First-principles data

## amorphous In-Zn oxide (In:Zn = 1:2), In atom (with a share of the trapped electrons; neighbours O at 2.20, 2.21 and 2.23 Å; H at 2.44 Å; nearest metal In at 2.96 Å; 1.91 Å from the defect) at an O vacancy holding one H (charge -1; as H on metal; the missing O was bonded to 4 In; nearest metals In at 1.9 Å, In at 2.2 Å, In at 2.3 Å, In at 2.7 Å and Zn at 2.9 Å)
r2SCAN results
remark: not checked against measurements; a learned potential made the glass; it may ionize in a larger cell; metals trap two of the electrons, and in HSE06 such forms are almost never as stable as charge +1; without the cell's charged background, about 0.2 eV higher per unit of positive charge; with the core hole its sign may differ
initial-state In 1s binding energy relative to the average for indium in the defect-free film: 0.40 eV
defect-induced initial-state shift in the In 1s binding energy of the same atom: -0.03 eV

## a-In–Ga–Zn–O with cation ratio In:Ga:Zn = 5:1:6, In atom (bonded to 5 O; 3.76 Å from the defect) at an O vacancy holding one H (charge -1; as H on metal; the missing O was bonded to 2 In and 2 Zn; nearest metals Zn at 2.0 Å, Zn at 2.1 Å, In at 2.1 Å, In at 2.3 Å and In at 3.7 Å)
r2SCAN results
remark: not checked against measurements; a learned potential made the glass; metals trap two of the electrons, and in HSE06 such forms are almost never as stable as charge +1; includes a lasting rearrangement of the glass; without the cell's charged background, about 0.2 eV higher per unit of positive charge; with the core hole its sign may differ
initial-state In 1s binding energy relative to the average for indium in the defect-free film: 0.12 eV
defect-induced initial-state shift in the In 1s binding energy of the same atom: 0.08 eV

## In₂O₃ with an amorphous structure, In atom (bonded to 5 O; 3.24 Å from the defect) at interstitial H (charge -1; as a hydroxyl; nearest metals In at 2.7 Å, In at 2.7 Å, In at 2.8 Å, In at 3.0 Å and In at 3.1 Å)
r2SCAN results
remark: not checked against measurements; a learned potential made the glass; it may ionize in a larger cell; metals trap two of the electrons, and in HSE06 such forms are almost never as stable as charge +1; without the cell's charged background, about 0.2 eV higher per unit of positive charge; with the core hole its sign may differ
initial-state In 1s binding energy relative to the average for indium in the defect-free film: -0.07 eV
defect-induced initial-state shift in the In 1s binding energy of the same atom: 0.06 eV

## amorphous InGaZnO4 of low density (5.24 g/cm³), In atom (with a share of the trapped electrons; neighbours O at 2.13, 2.14 and 2.15 Å; nearest metal Ga at 2.64 Å; 2.62 Å from the defect) at interstitial H (charge -1; as a hydroxyl; nearest metals Zn at 2.5 Å, Ga at 2.5 Å, In at 2.6 Å, In at 2.7 Å and Zn at 3.0 Å)
r2SCAN results
remark: not checked against measurements; a learned potential made the glass; metals trap two of the electrons, and in HSE06 such forms are almost never as stable as charge +1; includes a lasting rearrangement of the glass; without the cell's charged background, about 0.2 eV higher per unit of positive charge; with the core hole its sign may differ
initial-state In 1s binding energy relative to the average for indium in the defect-free film: 0.35 eV
defect-induced initial-state shift in the In 1s binding energy of the same atom: 0.49 eV